DFT results

PBEsol run on pyrophanite (MnTiO3) (space group R-3), -1% uniaxial strain along [0001] finished: hole effective mass mh* harmonically averaged over directions = 2.341 mₑ, highest spin moment of any atom = 4.135 Bohr magnetons, E(ε) − E(0) = 0.653 meV/atom, uniaxial stress σ (positive in tension) = -1.836 GPa [experiment: unstrained MnTiO3 (trigonal, R-3): ordered moment 4.55 μB (for Mn, 4.2 K)]
PBEsol run on BiAlO3 (space group R3m) finished: hole effective mass mh* harmonically averaged over directions = 1.401 mₑ
PBE+D3(BJ) run on BiI3 (space group P-31m) finished: hole effective mass mh* harmonically averaged over directions = 1.285 mₑ
LDA run on CdZnSn2O6 (space group R3), -2.4% biaxial strain parallel to (0001), zero out-of-plane strain finished: hole effective mass mh* harmonically averaged over directions = 2.259 mₑ
WC run on GeS, two-dimensional (2D) nanosheet (remark: doubtful) finished: hole effective mass mh* harmonically averaged over directions = 0.774 mₑ
PBEsol run on TiSiO4 (space group Cmmm) finished: hole effective mass mh* harmonically averaged over directions = 1.773 mₑ, Voigt–Reuss–Hill shear modulus = 149.6 GPa, E_VRH = 375.9 GPa, VRH Poisson's ratio = 0.256, polycrystalline longitudinal sound velocity = 10.36 km/s
r2SCAN+D3(BJ) run on ordered WS0.75Se1.25 (space group P3m1), uniaxially strained by +2.25% along [0001] finished: hole effective mass mh* harmonically averaged over directions = 0.899 mₑ, E(ε) − E(0) = 1.304 meV/atom, uniaxial stress σ (positive in tension) = 0.987 GPa
PBEsol run on Sc3GaO6 (space group R3), ε_biax = -3% in the (11-20) plane (remark: doubtful) finished: hole effective mass mh* harmonically averaged over directions = 1.272 mₑ
PBEsol run on BiCuSeO (space group P4/nmm), -3% biaxial strain in the (110) plane, other dimensions held finished: hole effective mass mh* harmonically averaged over directions = 0.375 mₑ, E(ε) − E(0) = 21.56 meV/atom, average in-plane stress (tensile positive) = -7.152 GPa [experiment: BiCuSeO (P4/nmm): hole mass 0.8 m_e (polycrystal, 298 K, density-of-states, undoped, single parabolic band analysis with acoustic phonon scattering, Seebeck and carrier concentration)]
LDA run on Cu2ScAlO4 (space group P-3m1) (remark: doubtful) finished: hole effective mass mh* harmonically averaged over directions = 1.058 mₑ
PBEsol run on ordered CdS0.6Se0.4 (space group R3m) finished: hole effective mass mh* harmonically averaged over directions = 0.245 mₑ
GFN1-xTB (tight binding) run on Zr2S3Se, sheet, +1.6% biaxial strain in its plane (remark: doubtful) finished: hole effective mass mh* harmonically averaged over directions = 3.848 mₑ
LDA run on MgCdAlGa3S8 (space group R3m) finished: hole effective mass mh* harmonically averaged over directions = 0.782 mₑ
PBEsol run on ordered Mg0.5Zn0.5Te (space group P3m1) finished: hole effective mass mh* harmonically averaged over directions = 0.300 mₑ
LDA run on In2Ga2P3As (space group Pmm2), +1% uniaxial strain along [100] finished: hole effective mass mh* harmonically averaged over directions = 0.106 mₑ, E(ε) − E(0) = 0.760 meV/atom, uniaxial stress σ (positive in tension) = 1.059 GPa
PBEsol run on Ba2ZrHfO6 (space group P4/mmm) (remark: doubtful) finished: hole effective mass mh* harmonically averaged over directions = 1.163 mₑ